First-principles data

tetragonal SnHfAg2 (P4/mmm)
functional: r2SCAN
wavelength (dip in reflectance): 650 nm
reflectance (dip in reflectance): 45 %

hexagonal In2Ni3Mg (P6/mmm)
functional: r2SCAN
volume: 16.7 Å³/atom